First-principles data

Ca4Mg (101) surface (I4/m), 11.1 Å film; MVS; near-Fermi-level density of states (DOS, window half-width ≈ 0.2 eV): 1.014 states/eV per atom
V8N (P42/mnm), (100) surface, 8.6 Å film; HSE06 hybrid DFT; near-Fermi-level density of states (DOS, window half-width ≈ 0.2 eV): 0.606 states/eV per atom
MoTa3, (001)-cut slab, about 11 Å thick ({332} on the underlying cubic axes); DFT (PBEsol); near-Fermi-level density of states (DOS, window half-width ≈ 0.2 eV): 0.907 states/eV per atom
MoN2Ta (11-20) surface (P-6m2), 7.2 Å film; HSE06 hybrid DFT; near-Fermi-level density of states (DOS, window half-width ≈ 0.2 eV): 0.420 states/eV per atom
Ga2Ir2MgSc (11-20) surface (P-3m1), 6.5 Å film; HSE12; near-Fermi-level density of states (DOS, window half-width ≈ 0.2 eV): 0.295 states/eV per atom
neptunium diarsenide (100) surface (P4/nmm), 5.9 Å film; r2SCAN meta-GGA; near-Fermi-level density of states (DOS, window half-width ≈ 0.2 eV): 0.893 states/eV per atom; spin polarisation in the vicinity of the Fermi level: 21.29 %; largest local spin magnetic moment μ_spin: 3.546 μ_B
BiPt2Sn (11-20) surface (P-6m2), 4.2 Å film; r2SCAN meta-GGA (remark: doubtful); near-Fermi-level density of states (DOS, window half-width ≈ 0.2 eV): 0.281 states/eV per atom
TiSe2 (R-3m), sheet, 2 layers; HSE06+D3(BJ); near-Fermi-level density of states (DOS, window half-width ≈ 0.2 eV): 0.116 states/eV per atom
TaReSi (P-62m), (10-10) surface, 5.9 Å film; MS1; near-Fermi-level density of states (DOS, window half-width ≈ 0.2 eV): 0.843 states/eV per atom
Au4CuMg2Sn (R-3m); r2SCAN meta-GGA; near-Fermi-level density of states (DOS, window half-width ≈ 0.2 eV): 0.274 states/eV per atom
Pd2Sc3 (110) surface (P4/mmm), 9.2 Å film; HSE06 hybrid DFT; near-Fermi-level density of states (DOS, window half-width ≈ 0.2 eV): 0.653 states/eV per atom
InZr3, (0001)-cut slab, about 10 Å thick, with Al for the outermost In; v2-sregTM; near-Fermi-level density of states (DOS, window half-width ≈ 0.2 eV): 1.472 states/eV per atom
MoPt4Rh4 (100) surface (I4/mmm), 12.2 Å film; r²SCAN+SOC; near-Fermi-level density of states (DOS, window half-width ≈ 0.2 eV): 1.187 states/eV per atom
Ni2Zr5 (001) surface (C2/c), 9.3 Å film; r²SCAN+rVV10; near-Fermi-level density of states (DOS, window half-width ≈ 0.2 eV): 1.083 states/eV per atom
USn3 (Pm-3m), (111) surface, 10.5 Å film; DFT (PBEsol) (remark: not the ground state; doubtful); near-Fermi-level density of states (DOS, window half-width ≈ 0.2 eV): 1.966 states/eV per atom; spin polarisation in the vicinity of the Fermi level: -0.07 %; largest local spin magnetic moment μ_spin: 2.242 μ_B
Mg3PdAu (Cmcm), (001) surface, 9.4 Å film; DFT-LDA; near-Fermi-level density of states (DOS, window half-width ≈ 0.2 eV): 0.409 states/eV per atom
Al3Ir2NiY3 (10-10) surface (P-62m), 6.0 Å film; DFT (PBEsol); near-Fermi-level density of states (DOS, window half-width ≈ 0.2 eV): 0.713 states/eV per atom
YIr2P2 (P4/nmm), (100) surface, 8.2 Å film; HISS; near-Fermi-level density of states (DOS, window half-width ≈ 0.2 eV): 0.196 states/eV per atom
NiPS (P21/c), (010) surface, 10.9 Å film; r²SCAN+rVV10; near-Fermi-level density of states (DOS, window half-width ≈ 0.2 eV): 0.326 states/eV per atom
AlCu2PtSc4 (R-3m); SG4; near-Fermi-level density of states (DOS, window half-width ≈ 0.2 eV): 0.746 states/eV per atom
Fe3Sn, (10-10)-cut slab, about 9 Å thick, with Pb for the outermost Sn; HSE06 hybrid DFT; near-Fermi-level density of states (DOS, window half-width ≈ 0.2 eV): 0.282 states/eV per atom; spin polarisation in the vicinity of the Fermi level: -21.87 %; largest local spin magnetic moment μ_spin: 3.043 μ_B
Au4Nb, (0001)-cut slab, about 12 Å thick ({111} on the underlying cubic axes); PBEsol+SOC; near-Fermi-level density of states (DOS, window half-width ≈ 0.2 eV): 0.517 states/eV per atom
Cu2GaRuSc4 (10-10) surface (R-3m), 3.9 Å film; DFT (PBEsol); near-Fermi-level density of states (DOS, window half-width ≈ 0.2 eV): 0.889 states/eV per atom
MgRh2, (10-10) film, about 13 Å thick, with In for the outermost Mg; HSE06 hybrid DFT; near-Fermi-level density of states (DOS, window half-width ≈ 0.2 eV): 0.428 states/eV per atom
Zr3Pt2AuAl3 (P-62m), (10-10) surface, 5.9 Å film; SOGGA; near-Fermi-level density of states (DOS, window half-width ≈ 0.2 eV): 0.704 states/eV per atom
Pd5Ni (R32); GAM; near-Fermi-level density of states (DOS, window half-width ≈ 0.2 eV): 1.785 states/eV per atom; spin polarisation in the vicinity of the Fermi level: -80.40 %; largest local spin magnetic moment μ_spin: 1.020 μ_B
Ni2PtW (100) surface (I-4m2), 7.3 Å film; HSE06 hybrid DFT; near-Fermi-level density of states (DOS, window half-width ≈ 0.2 eV): 0.434 states/eV per atom
Pd2SnTi2 (10-11) surface (R-3m), 3.7 Å film; r²SCAN+SOC; near-Fermi-level density of states (DOS, window half-width ≈ 0.2 eV): 0.901 states/eV per atom; largest local spin magnetic moment μ_spin: 0.761 μ_B; magnitude of the largest atomic orbital magnetic moment: 0.017 μ_B
ScPtCu (I4mm), (100) surface, 5.0 Å film; HSE06 hybrid DFT (remark: doubtful); near-Fermi-level density of states (DOS, window half-width ≈ 0.2 eV): 0.501 states/eV per atom
Bi2CuU (P4/nmm); DFT (PBEsol) (remark: not the ground state); near-Fermi-level density of states (DOS, window half-width ≈ 0.2 eV): 2.155 states/eV per atom; spin polarisation in the vicinity of the Fermi level: 85.84 %; largest local spin magnetic moment μ_spin: 2.205 μ_B
Hf2MoSi2Ta (110) surface (Pmc2_1), 9.7 Å film; HSE06 hybrid DFT; near-Fermi-level density of states (DOS, window half-width ≈ 0.2 eV): 0.409 states/eV per atom
CoGe2Y (100) surface (Cmcm), 8.2 Å film; r²SCAN+rVV10; near-Fermi-level density of states (DOS, window half-width ≈ 0.2 eV): 0.735 states/eV per atom